[r²SCAN+rVV10 shifted to the HSE06 gap] Sn6GeF16 (C2/c): real part of the refractive index for E ∥ b at 589 nm = 1.79, principal refractive index at 589 nm (10° from a) = 1.81, principal refractive index at 589 nm (axis inclined 11° to c) = 1.85
[r²SCAN+U] LaCrO3 (Imma): total magnetic moment per atom = 0.00 μ_B/atom
[r²SCAN+U] Ba(VO)2(AsO4)2 (Cc): avg. Bader charge (Ba) = 1.70 e, avg. Bader charge (V) = 2.16 e, avg. Bader charge (As) = 2.84 e, avg. Bader charge (O) = -1.17 e
[r²SCAN+rVV10] In5Ga2Bi5 (C2/m): Im ε_inter at ħω = 3 eV = 14, Im ε_inter at ħω = 5 eV = 3.7
[r2SCAN meta-GGA] FrIrF6 (C2/m): average Bader volume of Fr = 41.1 Å3, average Bader volume of Ir = 10.9 Å3, average Bader volume of F = 16.5 Å3
[r2SCAN meta-GGA] NiIrTe6 (R-3): absorption cross section per particle volume (C_abs/V) for a small sphere immersed in water, 400 to 700 nm = 14 μm²/μm³, absorption cross section per particle volume (C_abs/V) for a small sphere immersed in water, 700 to 1350 nm = 3.5 μm²/μm³
[r2SCAN meta-GGA] Hf4Pd15Au (P4/mmm): Im ε_inter at ħω = 0.5 eV = 20, Im ε_inter at ħω = 0.75 eV = 19, Im ε_inter at ħω = 1 eV = 16, Im ε_inter at ħω = 1.25 eV = 17, Im ε_inter at ħω = 1.5 eV = 17, Im ε_inter at ħω = 2 eV = 29
[r2SCAN meta-GGA] La2Pt3CuAs4 (P-4m2): average Bader volume of La = 21.3 Å3, average Bader volume of Pt = 21.7 Å3, average Bader volume of Cu = 14.2 Å3, average Bader volume of As = 18.4 Å3